OFR2 predicts that the (0001) surface plane of Ag2Al3 intermetallic (R-3m, no. 166) (10.8 Å thick layer) has a work function of 4.3 eV.

DFT-PBEsol gives a neutral B interstitial in Hf2Nb2CN3 (P2/m) (32-atom cell, from the pure elements) a defect formation energy of 3.1 eV.